Calculated properties

Within HSE06, monoclinic Al₂Si₂O₇ (space group C2/c, No. 15) is found to have a computed band gap E_g of 7.19 eV.